## Ta2Nb3N5 (C2/m)
DFT (LDA) results
density of states within about 0.2 eV of the Fermi level: 0.399 states/eV per atom

## Zr3Sn3N8 (R-3m)
PET-OMat-S (machine-learned potential) results
elastic constant C44: 75.55 GPa
Poisson's ratio (Hill average): 0.291
longitudinal speed of sound in a polycrystal: 6.657 km/s
transverse speed of sound in a polycrystal: 3.612 km/s
elastic Debye temperature: 500.3 K

## YScGa4N6 (Cm)
DFT-PBEsol results
volume: 12.7 Å³ per atom

## K2TaNbO6 (P4/mmm), uniaxially strained by +2.4% along [001]
DFT-PBE results
remark: without LO-TO splitting
top optical phonon: 699 cm⁻¹

## GaAl3O6 (R32)
DFT-PBE results
remark: doubtful: it includes the strain energy of another functional's geometry
energy relative to the R3 order: 0.519 meV/atom

## Mg2HgIn2Pb (Pm)
DFT-PBEsol results
shortest distance from In to its first shell of neighbours: 3.111 Å
longest distance from In to its first shell of neighbours: 3.757 Å

## KScSTe (Pmm2)
revPBE results
volume: 38.1 Å³ per atom

## Al2PAs (P-4m2)
DFT-PBEsol results
shear modulus (Hill average): 42.55 GPa
Young's modulus (Hill average): 108.3 GPa
elastic constant C11: 144.8 GPa
elastic constant C12: 33.51 GPa
elastic constant C13: 60.08 GPa

## AuAg (P4/mmm)
WC results
density of states within about 0.2 eV of the Fermi level: 0.278 states/eV per atom
mean Fermi velocity: 12.28 10⁵ m/s

## ordered AlP0.6As0.4 (R3m)
DFT-PBEsol results
energy of formation: -0.51 eV per atom

## AgLiTa2O6 (R3)
DFT-PBEsol results
density: 8.326 g/cm³
mean distance to the nearest neighbour: 1.998 Å
lattice constant a: 5.344 Å
lattice constant c: 13.85 Å
mean distance from the Ag site to its 6 nearest neighbours: 2.520 Å

## Pb4Zr2Sb2O13 (Imm2), uniaxially strained by -1.2% along [100]
DFT (r2SCAN) results
remark: doubtful
hole mass (harmonic mean over directions): 0.960 m_e